Computed values

crystal; symmetry; theory; result
W5MoCr4; P4/mmm; r²SCAN; "colour CIELAB (L*) 80; colour CIELAB (a*) -1; colour CIELAB (b*) -1; colour CIELAB (C*) 1"
GaIrBa2; R3m; r2SCAN+rVV10; "interband ε2 (0.5 eV) 36; interband ε2 (0.75 eV) 24; interband ε2 (1 eV) 19; interband ε2 (1.25 eV) 19; interband ε2 (1.5 eV) 17; interband ε2 (2 eV) 11"
NpPbCs2S4; P2/m; r2SCAN+rVV10; "field gradient Vzz (Pb) 3.88 ×10²¹ V/m²; field gradient's asymmetry (Pb) 0.16"
ZnAgScLa; F-43m; r²SCAN; "electrons per atom (filled shells, La 5d) 2.9; band centre from the Fermi level (filled shells, La 5d) -1.84 eV; electrons per atom (filled shells, La 4f) 0.2; band centre from the Fermi level (filled shells, La 4f) -1.39 eV; electrons per atom (filled shells, Sc 3d) 1.7; band centre from the Fermi level (filled shells, Sc 3d) -1.34 eV"